Simulation summary

Crystal	Space group	System	Functional	Remark	Result
N at a subsurface interstitial site of the Si/Ti-terminated TiSi(210) surface	-	axes b < c < a, the most weakly bound atom of an adsorbed layer of 5.1 N atoms/nm² (5 per cell), with the others left on the surface, most stable site up to 2.15 Å deep	RPBE on rescaled rev-vdW-DF2 geometries	the same calculation in rev-vdW-DF2 missed its lab check on pure metals	energy with respect to surface-adsorbed N 0.34 eV
α-cristobalite SiO2(101) at a hydroxyl coverage of 4.9 nm⁻² (one OH per silanol Si)	-	reaction O-Nb(OEt)4* + H2O → O-Nb(OH)(OEt)3* + EtOH (co-reactant's ligand exchange; following O-H* + Nb(OEt)5 → O-Nb(OEt)4* + EtOH; the grafted Nb is bonded to one O and one OH of the surface), slab area 1.63 nm² per cell	transition-state theory on r2SCAN+rVV10	this method missed its lab check on barriers; the products lie above the transition state	log10(k/s⁻¹) from the adsorbed state at 100 °C 10.2; log10(k/s⁻¹) from the adsorbed state at 200 °C 10.7; log10(k/s⁻¹) from the adsorbed state at 300 °C 11.0; log10(k/s⁻¹) from the adsorbed state at 400 °C 11.2
amorphous Ga-Zn oxide (Ga:Zn = 5:1)	-	Zn atom (bonded to 4 O; 2.97 Å from the defect) at interstitial H (charge -1; as a hydroxyl; nearest metals Zn at 2.2 Å, Ga at 2.6 Å, Ga at 2.7 Å, Ga at 2.8 Å and Ga at 2.9 Å)	LAK on r2SCAN geometries	such values missed their lab check; a learned potential made the glass; metals trap two of the electrons; includes a lasting rearrangement of the glass	nuclear quadrupole coupling constant C_Q of ⁶⁷Zn 15.9 MHz
S3 Se1 Zn4	P-43m	Mo_i center, chemically ordered alloy	r2SCAN with HSE06 band edges	a lower state may be missing; less sure for a partly filled d or f shell; an unsure finite-size correction; the host's gap may be too narrow	(2+/3+) charge transition level above the VBM 0.80 eV; (2+/3+) charge transition level below the CBM 2.24 eV